Fe₄AlSi₃ (#229); r2SCAN; rigidity modulus 165 GPa; Young's modulus of elasticity 407 GPa
W₁₀S₁₉ (#26); HSE06; calculated band gap E_g 0.46 eV
ilmenite-type CuVO₃ (#148); r2SCAN; D_calc 5.47 g/cc; decomposition energy ΔE_d (compound minus competing phases) -4 meV atom⁻¹; cohesive energy (E_coh) 5.33 eV/atom
thortveitite (Sc2Si2O7) (C2/m), interstitial F; the study of a defect (r2SCAN, against HSE06's band edges, with one trapped carrier's self-interaction removed); ΔH_f of the defect at E_F = E_VBM + E_g/2 in its most favorable growth limit 0.94 eV; fluorine interstitial defect formation energy relative to the pure element, with the Fermi level at midgap -2.00 eV